Calculations on an N vacancy with added Cl near the interface of SiO2 on Si3N4 (1.1 Å into the amorphous SiO2 from interface 1) with TASK (remark: one site in one model; shallow levels aren't counted) yield a preferred charge state for a Fermi level at the valence band top of amorphous Si3N4 of 2 e.